Simulation summary

At the r2SCAN+rVV10 level, Al(tBu)3 adsorbed on α-cristobalite SiO2(101) with 4.9 single silanols per nm² (not dissociated, surface concentration 0.61E14 cm-2) shows a surface preparation energy (distortion to the adsorption geometry) of 0.22 eV, an adsorbate strain energy (distortion/interaction analysis) of 0.26 eV, an adsorbate-surface interaction energy relative to the deformed fragments of -2.04 eV and a non-local dispersion part of the adsorption energy of -0.63 eV. At the r2SCAN+rVV10 level, β-Si3N4(0001) with 6.0 F and 6.0 NH per nm² and adsorbed BCl3 (not dissociated, surface concentration 0.67E14 cm-2) shows a surface preparation energy (distortion to the adsorption geometry) of 0.00 eV, an adsorbate strain energy (distortion/interaction analysis) of 0.00 eV, an adsorbate-surface interaction energy relative to the deformed fragments of -0.39 eV, a non-local dispersion part of the adsorption energy of -0.24 eV, an adsorption ΔZPE of 0.01 eV and a highest harmonic wavenumber of the adsorbate of 962 cm⁻¹. According to r2SCAN+rVV10, adsorbed HCHO on hydroxylated alpha-Al2O3(0001), 15.3 bridging OH/nm² (not dissociated, surface concentration 0.73E14 cm-2) has a surface preparation energy (distortion to the adsorption geometry) of 0.09 eV, an adsorbate strain energy (distortion/interaction analysis) of 0.03 eV, an adsorbate-surface interaction energy relative to the deformed fragments of -0.64 eV, a non-local dispersion part of the adsorption energy of -0.15 eV, an adsorption ΔZPE of 0.08 eV and a highest harmonic wavenumber of the adsorbate of 2976 cm⁻¹. According to r2SCAN+rVV10, HfCl4 adsorbed on amorphous HfO2 (F: 6.7 nm⁻²) (not dissociated, surface concentration 0.84E14 cm-2) (remark: one small patch, and a learned potential made the glass; the surface is metastable, as it has a lower form; a bond of the surface opens) has a surface preparation energy (distortion to the adsorption geometry) of 1.21 eV, an adsorbate strain energy (distortion/interaction analysis) of 1.44 eV, an adsorbate-surface interaction energy relative to the deformed fragments of -4.60 eV, a non-local dispersion part of the adsorption energy of -0.53 eV, an adsorption ΔZPE of 0.03 eV and a highest harmonic wavenumber of the adsorbate of 378 cm⁻¹. At the r2SCAN+rVV10 level, H2O adsorbed on Si(111), with one H on each top Si atom (coverage 0.87 per nm², intact) shows a surface preparation energy (distortion to the adsorption geometry) of 0.01 eV, an adsorbate strain energy (distortion/interaction analysis) of 0.00 eV, an adsorbate-surface interaction energy relative to the deformed fragments of -0.12 eV, a non-local dispersion part of the adsorption energy of -0.06 eV, an adsorption ΔZPE of 0.03 eV and a highest harmonic wavenumber of the adsorbate of 3877 cm⁻¹.